Computed values

## 4H-SiC (space group P63mc), P on Si's site next to Sc on Si's site, 4H polytype, charge 0, C1 symmetry
PBEsol at r²SCAN's lattice results
mean P–C distance (defect P to 2 C neighbours): 1.778 angstrom